Computed values

| crystal | space group | method | atomic volume [A^3/atom] |
|---|---|---|---|
| GaInZn₃O₆ | R3m, #160 | PET-OMat-S+D3(BJ) (machine-learned potential) | 12 |